First-principles data

At the DFT (PBEsol) level, Ge diffusion along the coincident-site Cu(111)/TaN(0001) heterointerface (Ta-terminated, WC-type TaN) (4:3 coincidence cell, rotation angle 30°, TaN strained by -0.6% and -0.6%) (remark: the same calculation in r2SCAN missed its lab check; an idealized interface) shows a migration barrier of the Ge_Cu–V_Cu complex in the [1̄01] direction of 0.62 eV and a migration barrier of the Ge_Cu–V_Cu complex in the [12̄1] direction of 0.62 eV.